First-principles data

- amorphous InGaZnO4, O atom (bonded to 1 In, 1 Ga and 1 Zn; 2.82 Å from the defect) at interstitial H (charge -1; as a hydroxyl; nearest metals Ga at 2.4 Å, Ga at 2.4 Å, Zn at 2.6 Å, Zn at 3.1 Å and Zn at 3.1 Å): LAK on r2SCAN geometries (remark: such values missed their lab check; a learned potential made the glass; metals trap two of the electrons, and in HSE06 such forms are almost never as stable as charge +1; includes a lasting rearrangement of the glass; the sign means little, as η is near 1) ¹⁷O NMR quadrupolar coupling parameter C_Q 3.75 MHz